Crystal  Space group  Case  measured  Theory  Remark  Calculated band-gap energy [eV]
GePb₃  Pmmn  -  -  hybrid DFT (HSE06)  -  0.00
SrCa₂WN₄  Pmn2₁  -  -  r2SCANh  -  3.67
PbBeZn2Se4  P3m1  -  -  hybrid DFT (HSE06)  -  1.02
Pb₃ZnHg₂Te₆  Cmmm  -  -  DFT (r2SCAN)  -  0.00
L12 Fe3Ga  Pm-3m  +1.5% uniaxial strain along [111], other dimensions held  -  LDA (VWN)  -  0.00
SbAl₃N₄  Cm  -  -  DFT (PBEsol)  -  1.32
LiYbAu₂P₂  P-3m1  -  -  hybrid DFT (HSE06)  -  0.00
C₁₆H₆S₆  C2/c  under an applied pressure of 2 GPa  -  HSE06+D3(BJ)  -  1.90
ordered PbZnSe₀.₅Te₁.₅  P-4m2  same cell size and shape as Cd₂Zn₂SeTe₃  -  PBEsol0  -  0.99
molybdenum(IV) sulfide  R-3m  same cell size and shape as NbS₂  -  GFN1-xTB (tight binding)  -  0.00
SrCaIrPtSn₄  Amm2  -  -  hybrid DFT (HSE06)  -  0.00
NbPtAg₃Pd  P1  -  -  HSEsol  -  0.00
eta2-AlCu  -  biaxial ε∥ = +2.25%, (001) plane  unstrained AlCu (C2/m): band gap = 0 eV (metallic, no gap)  DFT (LDA)  -  0.00
TiNb₆In  Amm2  under an applied pressure of 4.5 GPa  -  DFT (PBEsol)  -  0.00
wurtzite CdSe  P63mc  -1.2% uniaxial strain along [1-100]  unstrained CdSe (hexagonal, P63mc): band gap = 1.7 eV  mBJ  -  1.92
Cd3Be2SSe4  R3m  -  -  hybrid DFT (HSE06)  -  1.89
Y₂P  P4/nmm  -  -  DFT (PBEsol)  -  0.00
rhombohedral graphite (carbon)  R-3m  uniaxial [11-20] strain of +0.75%  C (diamond, Fd-3m): band gap = 5.45 eV (undoped)  vdW-DF2  -  0.00
Pb₄SnSe₃Te₂  R-3m  -  -  hybrid DFT (HSE06)  -  0.70
HfPt₇  Fm-3m  -  -  DFT (r2SCAN)  -  0.00
Fe₂Sb₃  R-3c  +1.5% equibiaxial strain in (0001), other strain components zero  -  DFT (PBEsol)  -  0.00
Ca₄SnTe₅  I4/mmm  under an applied pressure of 4.5 GPa  -  TASK  -  0.99
Zn₃STe₂  P1  -  -  DFT (PBEsol)  -  0.45
In₃GaAl₂As₆  C222  same cell size and shape as In₃GaAl₂Sb₆  -  DFT (r2SCAN)  -  0.00
ordered Sn₁.₅Si₁.₅Pb  P3m1  under an applied pressure of 2 GPa  -  PBEsol+D3  -  0.00
C₂N₂O₆S₂  C2/c  under an applied pressure of 3 GPa  -  HISS  -  6.01
CaAs  F-43m  -  -  DFT (LDA)  -  0.00
C₁₃H₁₁Br₂N₂Sb  Cm  under an applied pressure of 4 GPa  -  DD-RSH-CAM  -  3.74
Fe₂S₃N  Pm  -  -  HSE12s  doubtful  0.64
tialite (aluminium titanate)  -  uniaxial [001] strain of +1%  -  vdW-DF2  -  3.05
Ta₃PdAu₂  P4/mmm  same cell size and shape as Ta₃PdPt₂  -  hybrid DFT (HSE06)  -  0.00
CdI₃  C2  +2.4% equibiaxial strain in (100), other strain components zero  -  DD-r2SCANH  -  3.58